{"compound": "HfZr2Ni3PdAs4", "space_group": "Pm", "method": "DFT (r2SCAN)", "average net Bader charge per Hf atom [e]": 1.65, "average net Bader charge per Zr atom [e]": 1.65, "average net Bader charge per Ni atom [e]": -0.19, "average net Bader charge per Pd atom [e]": -0.60, "average net Bader charge per As atom [e]": -0.94}
{"compound": "rhombohedral palladium gold silicide (Pd2AuSi4)", "space_group": "R-3m, rhombohedral", "method": "DFT (r2SCAN)", "DOS at the Fermi level (SOC included) [per eV per atom]": 0.26}
{"compound": "monoclinic lithium indium iodide (LiInI4)", "space_group": "P2_1/c, monoclinic", "method": "r2SCAN+rVV10", "In NQCC (absolute value) [MHz]": 77.3, "maximum indium nuclear quadrupole resonance (NQR) frequency [MHz]": 11.8}
{"compound": "monoclinic PtSeS", "space_group": "P2_1/m, monoclinic", "method": "r2SCAN+rVV10 shifted to the HSE06 gap", "RI (long-wavelength limit)": 4.08, "electronic contribution to the dielectric constant": 16.6, "589 nm refractive index": 5.14, "birefringence in the long-wavelength limit": 0.533, "birefringence at 589 nm": 2.221, "energy at which direct absorption first reaches 1 per micrometre [eV]": 1.21}